| Compound | Space group | Case | Theory | Work function [eV] |
|---|---|---|---|---|
| Mo3Al2C | P4132 | (210) surface | r2SCAN meta-GGA | 4.34 |
| Fe8Al | I4/mmm, tetragonal | (0 0 1) slab | r2SCAN meta-GGA | 3.82 |
| AuTl8 | I4/mmm, tetragonal | (3 0 1) slab | DFT (PBEsol) | 3.70 |
| Li2PtIn | F-43m, cubic | (1 1 0) slab | r2SCAN+rVV10 | 3.96 |